{"formula": "K2NiO2", "sg": "I4/mmm", "case": "(110) surface, ending in K2NiO2 over K2NiO2, from the bulk band edges", "xc": "r2SCAN+U", "electron affinity [eV]": 2.18}
{"formula": "Zn2MgTe3", "sg": "No. 9", "case": "(0 1 0) facet, MgZnTe2 termination above MgZnTe2, from the bulk band edges", "xc": "HSE", "electron affinity [eV]": 3.25}
{"formula": "ordered Mg0.4Cd0.6Se", "sg": "No. 119", "case": "(1 0 0) facet, Mg2Cd3Se5 termination above Mg2Cd3Se5, from the bulk band edges", "xc": "r2SCAN+rVV10", "electron affinity [eV]": 4.44}
{"formula": "orthorhombic InAgS2", "case": "(0 1 0) facet, InAgS2 termination above InAgS2, from the bulk band edges", "xc": "HSE", "electron affinity [eV]": 4.86}
{"formula": "Sr3Cu2Sc2O5S2", "sg": "I4/mmm", "case": "(101) surface, ending in S over Cu, from the bulk band edges", "xc": "r²SCAN", "electron affinity [eV]": 1.19}
{"formula": "Ba2NH", "sg": "No. 166", "case": "(10-14) facet, Ba termination above NH, from the bulk band edges", "xc": "r²SCAN", "electron affinity [eV]": 0.99}
{"formula": "IrRuBiBa3O9", "sg": "No. 9", "case": "(1 1 0) facet, half a layer of Ba2Bi2 termination above O, 2 O and 2 O, from the bulk band edges", "xc": "r²SCAN", "electron affinity [eV]": 2.57}
{"formula": "Cs2PSe5", "sg": "No. 2", "case": "(1 0 1) facet, Cs termination above 3 Se, from the bulk band edges", "xc": "HSE", "electron affinity [eV]": 2.33}
{"formula": "Mg3TeSe2", "sg": "No. 9", "case": "(0 1 0) facet, MgTeSe termination above Mg, from the bulk band edges", "xc": "r2SCAN+rVV10", "electron affinity [eV]": 3.40}
{"formula": "RuSbAs", "sg": "No. 31", "case": "(1 0 0) facet, RuSbAs termination above RuSbAs, from the bulk band edges", "xc": "HSE", "electron affinity [eV]": 4.00}
{"formula": "VNbO5", "sg": "No. 129", "case": "(1 0 2) facet, O (out of VO3) termination above O, half a layer of O, Nb, VO3, O, VO2 (out of VO3) and Nb, from the bulk band edges", "xc": "r²SCAN", "electron affinity [eV]": 6.76}
{"formula": "RuMg2H6", "sg": "No. 225", "case": "(1 1 1) facet, MgH3 termination above Ru, from the bulk band edges", "xc": "r²SCAN", "electron affinity [eV]": 2.20}
{"formula": "La3Ni2O7", "sg": "Cmcm", "case": "(201) surface, ending in Ni over La and 2 O, from the bulk band edges", "xc": "r²SCAN", "electron affinity [eV]": 3.20}
{"formula": "CoZnSr3O6", "sg": "No. 15", "case": "(1 1 0) facet, O termination above SrZn, O, Sr and O, from the bulk band edges", "xc": "HSE", "electron affinity [eV]": 2.36}
{"formula": "α-Gd2Si2O7", "case": "(0 0 1) facet, O termination above O and O, from the bulk band edges", "xc": "r²SCAN", "electron affinity [eV]": 2.76}
{"formula": "MoW11O36", "sg": "No. 47", "case": "(0 0 1) facet, half a layer of O termination above O, W2O2, O, 2 O, WO, 2 O, O, W2O2, O, 2 O, WO, 2 O, O, W2O2, O, 2 O and WO, from the bulk band edges", "xc": "r²SCAN", "electron affinity [eV]": 6.85}